DFT results

## stannite HgCu2GeTe4 [#121]
r2SCAN+rVV10 results
mass density: 6.69 g/cm³
formation energy with respect to competing phases: 1 meV per atom
cohesive energy Ec: 2.99 eV atom⁻¹
electronic DOS g(EF): 0.03 per eV per atom
measured: density 6.743 g/cm³ (tetragonal, calculated from X-ray cell)

## NaAgBi [P-6m2]
r2SCAN+rVV10 results
mass density: 7.64 g/cm³
cohesive energy Ec: 2.48 eV atom⁻¹
electronic DOS g(EF): 0.18 per eV per atom

## LaMg4Ni [Pmma]
DFT-r2SCAN results
mass density: 3.58 g/cm³
formation energy with respect to competing phases: 17 meV per atom
cohesive energy Ec: 2.71 eV atom⁻¹
electronic DOS g(EF): 0.68 per eV per atom

## Ba6Al2O10 [#87]
DFT-r2SCAN results
mass density: 5.46 g/cm³
formation energy with respect to competing phases: 54 meV per atom
cohesive energy Ec: 5.50 eV atom⁻¹

## Ru2LiB2 [#127]
DFT-r2SCAN results
mass density: 8.01 g/cm³
formation energy with respect to competing phases: -75 meV per atom
cohesive energy Ec: 5.67 eV atom⁻¹
electronic DOS g(EF): 0.41 per eV per atom

## NbTaSnO6 [#8]
DFT-r2SCAN results
mass density: 6.06 g/cm³
formation energy with respect to competing phases: 86 meV per atom
cohesive energy Ec: 6.43 eV atom⁻¹

## NiRhAl [P-3m1]
DFT-r2SCAN results
mass density: 8.38 g/cm³
formation energy with respect to competing phases: 122 meV per atom
cohesive energy Ec: 5.21 eV atom⁻¹
electronic DOS g(EF): 0.34 per eV per atom

## Cr4Zr2Si5 [#72]
DFT-r2SCAN results
mass density: 5.70 g/cm³
formation energy with respect to competing phases: 18 meV per atom
cohesive energy Ec: 4.91 eV atom⁻¹
electronic DOS g(EF): 0.47 per eV per atom

## GaMn3V2 [#65]
DFT-r2SCAN results
mass density: 6.80 g/cm³
formation energy with respect to competing phases: 3 meV per atom
cohesive energy Ec: 3.93 eV atom⁻¹
electronic DOS g(EF): 0.40 per eV per atom

## chalcopyrite InLiS2 [#122]
DFT-r2SCAN results
mass density: 3.38 g/cm³
formation energy with respect to competing phases: -62 meV per atom
cohesive energy Ec: 3.60 eV atom⁻¹
measured: InLiS2 (orthorhombic, Pna21): density 3.54 g/cm³

## Zr10Sn3Bi3 [P-62m]
r2SCAN+rVV10 results
mass density: 8.54 g/cm³
formation energy with respect to competing phases: 7 meV per atom
cohesive energy Ec: 5.43 eV atom⁻¹
electronic DOS g(EF): 0.62 per eV per atom

## BePd48P15 [#8]
DFT-r2SCAN results
mass density: 9.95 g/cm³
formation energy with respect to competing phases: -5 meV per atom
cohesive energy Ec: 4.44 eV atom⁻¹
electronic DOS g(EF): 0.32 per eV per atom

## AgNiLa [#62]
DFT-r2SCAN results
mass density: 8.17 g/cm³
formation energy with respect to competing phases: 52 meV per atom
cohesive energy Ec: 4.06 eV atom⁻¹
electronic DOS g(EF): 0.52 per eV per atom

## Zr3Rh4Si4 [Immm]
DFT-r2SCAN results
mass density: 7.71 g/cm³
formation energy with respect to competing phases: 14 meV per atom
cohesive energy Ec: 6.32 eV atom⁻¹
electronic DOS g(EF): 0.51 per eV per atom

## AlLiSe2 [#122]
DFT-r2SCAN results
mass density: 3.43 g/cm³
formation energy with respect to competing phases: -101 meV per atom
cohesive energy Ec: 3.82 eV atom⁻¹

## MgGa2SiN4 [Pmn21]
r2SCAN+rVV10 results
mass density: 4.71 g/cm³
formation energy with respect to competing phases: 6 meV per atom
cohesive energy Ec: 5.05 eV atom⁻¹

## VSbO5 [#15]
r2SCAN+U results
mass density: 4.35 g/cm³
formation energy with respect to competing phases: -34 meV per atom

## PdMnSr4O8 [#65]
DFT-r2SCAN results
mass density: 5.71 g/cm³
formation energy with respect to competing phases: 23 meV per atom
cohesive energy Ec: 5.06 eV atom⁻¹
electronic DOS g(EF): 0.10 per eV per atom

## FeMg3Sc4 [#123]
DFT-r2SCAN results
mass density: 2.95 g/cm³
formation energy with respect to competing phases: 37 meV per atom
cohesive energy Ec: 3.26 eV atom⁻¹
electronic DOS g(EF): 0.76 per eV per atom

## FeAlSn [I4mm]
DFT-r2SCAN results
mass density: 7.09 g/cm³
formation energy with respect to competing phases: 330 meV per atom
cohesive energy Ec: 3.66 eV atom⁻¹
electronic DOS g(EF): 0.22 per eV per atom

## BaCa2C2O6F2 [#63]
r2SCAN+rVV10 results
mass density: 3.70 g/cm³
formation energy with respect to competing phases: -3 meV per atom
cohesive energy Ec: 6.06 eV atom⁻¹
measured: density 3.62 g/cm³ (podlesnoite)

## La3Cu4 [Cmcm]
DFT-r2SCAN results
mass density: 7.25 g/cm³
formation energy with respect to competing phases: 38 meV per atom
cohesive energy Ec: 4.05 eV atom⁻¹
electronic DOS g(EF): 0.82 per eV per atom

## Zn4CsAs3 [#123]
DFT-r2SCAN results
mass density: 5.52 g/cm³
formation energy with respect to competing phases: -49 meV per atom
cohesive energy Ec: 2.30 eV atom⁻¹

## perovskite SnSrO3 [#62]
DFT-r2SCAN results
mass density: 6.37 g/cm³
formation energy with respect to competing phases: -39 meV per atom
cohesive energy Ec: 5.20 eV atom⁻¹
measured: density 6.56 g/cm³ (orthorhombic, powder, X-ray density)

## ScMoO2 [P2/c]
DFT-r2SCAN results
mass density: 5.40 g/cm³
formation energy with respect to competing phases: 428 meV per atom
cohesive energy Ec: 6.21 eV atom⁻¹
electronic DOS g(EF): 0.25 per eV per atom

## NaCu(CO3)(SO4) [P21]
r2SCAN+rVV10 results
mass density: 2.73 g/cm³
formation energy with respect to competing phases: 92 meV per atom
cohesive energy Ec: 4.64 eV atom⁻¹

## W16Sc15SbN48 [#1], NM calculation
r2SCANh results
mass density: 7.88 g/cm³

## SnCrAsO6 [#149]
r2SCAN+U results
mass density: 6.17 g/cm³
formation energy with respect to competing phases: 29 meV per atom

## Zn5Y4Ca [#123]
DFT-r2SCAN results
mass density: 5.22 g/cm³
formation energy with respect to competing phases: 7 meV per atom
cohesive energy Ec: 2.95 eV atom⁻¹
electronic DOS g(EF): 0.81 per eV per atom

## InZnBa [#62]
r2SCAN+rVV10 results
mass density: 6.24 g/cm³
formation energy with respect to competing phases: 48 meV per atom
cohesive energy Ec: 2.61 eV atom⁻¹
electronic DOS g(EF): 0.74 per eV per atom

## BiAg3Te4 [#12]
r2SCAN+rVV10 results
mass density: 7.93 g/cm³
formation energy with respect to competing phases: 42 meV per atom
cohesive energy Ec: 2.82 eV atom⁻¹
electronic DOS g(EF): 0.37 per eV per atom

## Sn2InTe3 [#164]
r2SCAN+rVV10 results
mass density: 6.59 g/cm³
formation energy with respect to competing phases: 28 meV per atom
cohesive energy Ec: 3.16 eV atom⁻¹
electronic DOS g(EF): 0.34 per eV per atom